DFT results

S (space group P21/c) (-3.6% uniaxial strain along [001], other dimensions held) was studied in HSE06+D3 (remark: doubtful: the k-points may have missed a band edge, or a crossing of bands), where its computed electronic band gap equals 3.5 eV. As measured, unstrained S (Fddd) has a band gap of 2.6 eV (300 K).
Within r²SCAN+rVV10, monoclinic MnGeS4 (space group C2/m) is found to have a lattice constant a of 12.77 angstrom, a lattice constant b of 3.384 angstrom, a c lattice constant of 5.906 angstrom, a crystallographic density Dx of 3.735 g/cm³, a mean distance to the closest neighbouring atom of 2.356 angstrom and a conventional unit-cell parameter β of 117.0 °.
CdHgSSe (space group Ima2) was studied in DFT (r2SCAN), where its computed electronic band gap equals 0.3 eV.
triclinic Si6CSn4Ge (space group P1) was studied in hybrid DFT (HSE06), where its computed direct gap Eg,dir equals 0.358 eV.
tetragonal RhRuTi4 (space group P4/mmm) was studied in MS2 (remark: doubtful: it includes the strain energy of another functional's geometry), where its formation enthalpy equals -0.6 eV/atom.
Within DFT (r2SCAN), post-aragonite CaCO3 (8 GPa) is found to have a hole eff. mass (directional harmonic avg.) of 1.345 m0.
Lu5Se4O (space group I4/mmm) was studied in SevenNet-l3i5 (machine-learned potential), where its arithmetic mean of the Voigt and Reuss shear moduli equals 28.82 GPa, its isotropic Young's modulus in the Voigt–Reuss–Hill (VRH) scheme equals 76.23 GPa, its stiffness matrix element C11 equals 104.2 GPa, its stiffness matrix element C12 equals 63.40 GPa, its stiffness matrix element C13 equals 50.23 GPa and its stiffness matrix element C33 equals 108.2 GPa.
tetragonal IrLa2O5 (space group I4/m) (+0.8% biaxial strain parallel to (100)) was studied in DFT-PBEsol, where its N(E) within ~0.4 eV of EF equals 0.588 states/eV per atom, its strain energy equals 1.321 meV per atom and its ⟨σ∥⟩ (tension positive) equals 1.882 GPa.